At the PET-OMAD-S (machine-learned potential) level, VNbTa2O10 (space group P-4m2, #115) shows an average volume per atom of 13.6 Å3/atom. According to HSE, Lu3Te2SeH3 (space group R32) has a formation energy per atom of -1.29 eV per atom. At the GGA-PBEsol level, a neutral H interstitial in RbTl3I4 (space group Cmmm) (32-atom cell) (remark: doubtful) shows a maximum local spin moment of 0.454 μB. According to r²SCAN, the (110) surface of Rb2KRhF6 (space group Fm-3m) (9.4 Å film) has an EA of 2.71 eV. According to BEEF-vdW, a neutral Ga vacancy defect (VGa) in Ga2Te5 (space group C2/m, #12) (35-atom cell, Te-rich) (remark: doubtful: it includes the strain energy of another functional's geometry) has an energy of formation of 1.28 eV. According to r²SCAN, a neutral native Te interstitial (Te_i) in PbSrTeO6 (space group P312, #149) (27-atom cell) has a calculated max. energy gap near EF of 1.575 eV and a calculated energy separation between the highest filled and lowest empty states of 1.575 eV. According to DD-r2SCANH, a neutral Cd vacancy defect (VCd) (site 4 of 6) in Zn2Cd6SSe7 (space group P3m1, #156) (48-atom cell) (remark: doubtful) has a total magnetic moment per cell of 0.000 μB. At the r²SCAN level, Ta2NaKO6 (space group P4/mmm, #123) (remark: doubtful) shows a directionally averaged hole effective mass (harmonic mean) of 1.531 m_0. According to HISS, the (11-20) surface of CuCoS2 (space group R-3m) (14.9 Å film) has a VBM depth below vacuum of 6.43 eV. At the r²SCAN level, Pb incorporated on the Sb sublattice (PbSb) in InSbO3 (space group R3m, #160) (1 in 7) shows a substitutional energy of 2.02 eV. According to HSE, Lu4S5O3 (space group Cm, #8) has a B0 of 86 GPa. At the GGA-PBEsol level, Ag3Au2Pd2 (space group C2/m, #12) shows a formation energy per atom of -0.09 eV per atom. According to r²SCAN, vanadium incorporated on the Ge sublattice in GeO2 (space group I4/m, #87) (12.5% V) has a unit cell dimension a of 9.768 Å, a unit cell dimension c of 2.881 Å, a ⟨d⟩ from the doped site to its 6 NNs of 1.926 Å and a volumetric strain based on volume per atom of 0.899 %. At the GGA-PBEsol level, a neutral Ar interstitial in KMg2Cd2As3 (space group R-3m) (32-atom cell) shows a calculated energy separation between the highest filled and lowest empty states of 0.179 eV. According to optB86b-vdW, a (1 0 0)-oriented AuSb surface (space group Pnma, #62) (12.3 Å film) has an E_vac − EF of 4.51 eV. According to r²SCAN, O incorporated on the Se sublattice (OSe) (site 3 of 3) in Cu2MgSiSe4 (space group Pmn2_1, #31) (1 in 16) has a substitutional energy of -1.91 eV. At the r²SCAN level, Cd incorporated on the Cu sublattice (CdCu) in CuNO3 (space group R-3c, #167) (1 in 8) shows a substitutional energy of -0.49 eV. In the lab, SiC (P63mc) shows a band gap of 3.26 eV (4H, 300 K). According to HSE, 4H-SiC has a calculated max. energy gap near EF of 3.166 eV and a calculated energy separation between the highest filled and lowest empty states of 3.166 eV. At the optB88-vdW level, As incorporated on the Si sublattice (AsSi) in PdLa2Si3 (space group P6/mmm, #191) (1 in 12) shows a DOS near EF (about ±0.4 eV) of 0.411 states/eV per atom. At the GGA-PBEsol level, neutral antisite Sc on the Au sublattice (ScAu) (next to 5 Au, 3 Sc and 2 Zr) in Au6Zr2Sc (space group C2/m, #12) (27-atom cell, from the pure elements) shows an energy of formation of 0.96 eV. At the HSE06+BSE level, a sheet of SbTeCl (space group P3m1, #156) (1 layer) shows an exciton binding energy (lowest direct state) of 0.519 eV and an energy of the lowest optically active exciton of 2.063 eV. According to HISS+SOC, a (1 0 0)-oriented MgBaPF surface (space group P4/nmm, #129) (8.6 Å film) has a VBM depth below vacuum of 4.24 eV. At the HISS level, a (0 0 1)-oriented CrSr2N3 surface (space group P-1, #2) (6.0 Å film) shows a calculated min. direct gap of 2.964 eV. At the GGA-PBEsol level, a (10-10)-oriented Zn3S2Te surface (space group P6_3mc, #186) (3.4 Å film) shows an EA of 3.64 eV. According to WC, a (1 0 0)-oriented CaBaGe surface (space group Pnma, #62) (17.0 Å film) has a calculated min. direct gap of 0.304 eV. At the vdW-DF level, Sr2FeNiO6 (space group Fm-3m) shows a DOS near EF (about ±0.4 eV) of 0.588 states/eV per atom and a maximum local spin moment of 2.602 μB. At the WC level, a (010) film of CuY2Te (about 11 Å thick (on the ordered crystal's own axes)) shows a DOS near EF (about ±0.2 eV) of 0.754 states/eV per atom. According to HSEsol, pyrite-type SiN2 has an energy at which optical absorption first reaches 10 per micrometre of 7.654 eV, a 589 nm reflectivity of 14.07 %, a n at 589 nm of 2.201, an extinction coefficient κ (λ = 589 nm) of 0.000, a n at 193 nm of 2.541 and an extinction coefficient κ (λ = 193 nm) of 0.000. At the mBEEF level, a (1 0 0)-oriented GaCuPt4 surface (space group C2/m, #12) (11.0 Å film) shows a DOS near EF (about ±0.2 eV) of 0.699 states/eV per atom. Experiment gives MnCO3 (calcite, R-3c) an ordered moment of 5 μB (for Mn). According to HISS, MnCO3 (space group P2/c) (remark: not the ground state) has a calculated max. energy gap near EF of 5.983 eV, a calculated energy separation between the highest filled and lowest empty states of 5.983 eV and a maximum local spin moment of 4.495 μB. At the GGA-PBEsol level, cubic BiRb3 shows an average volume per atom of 44.2 Å3/atom. According to SG4, a neutral N-on-Ge antisite in Ti5Ge3N (space group P63/mcm) (36-atom cell, from the pure elements) (remark: doubtful: it includes the strain energy of another functional's geometry) has an energy of formation of 1.62 eV.